First-principles data

crystal & symmetry & functional & remark & highest Γ-point phonon frequency [cm⁻¹] \\
\hline
Co3GaAl2 & P4/mmm & HSEsol & without LO-TO splitting & 445 \\
BaAs2 & P21/m & PET-OMat-S (machine-learned potential) & without LO-TO splitting & 214 \\